With DFT-PBE, we obtain for the (1 1 0) surface plane of fluorite-type cobalt disilicide (t_film = 9.4 Å) (remark: doubtful: it includes the strain energy of another functional's geometry) a surface energy of 1.71 J/m2.
With PBE+U+D3(BJ), we obtain for the (10-10) surface plane of Cu2InAlO4 [P-3m1] (t_film = 10.8 Å) (remark: doubtful: it includes the strain energy of another functional's geometry) a surface energy of 0.82 J/m2.
Calculations on the (0 1 0) surface plane of Ge5S2Te3 [Cm] (t_film = 6.0 Å) with DFT-PBE (remark: doubtful: it includes the strain energy of another functional's geometry) yield a surface energy of 0.32 J/m2.
In the lab, TiO2 (rutile, P42/mnm) shows a mean surface energy of 2.2 J/m² (surface enthalpy). Calculations on the (0 0 1) surface plane of TiO2 (titanium(IV) oxide) [Pnma] (t_film = 13.5 Å) with PET-MAD-S 1.6 (machine-learned potential) yield a surface energy of 0.84 J/m2.